SrCaAu2P2 (Imm2) was studied in DFT-HSE06, where its volume per atom equals 22.0 Å³ per atom.
Within DFT (LDA), monoclinic AsFCl2 (Cm, No. 8) (4.5 GPa) is found to have a volume per atom of 18.6 Å³ per atom.
Within rVV10, monoclinic Sc2AsPSe8 (C2, No. 5) is found to have a volume per atom of 26.0 Å³ per atom.
orthorhombic BaMgO2 (Pmma, No. 51) was studied in DFT-PBEsol (remark: doubtful: two programs disagree under PBEsol), where its volume per atom equals 18.0 Å³ per atom.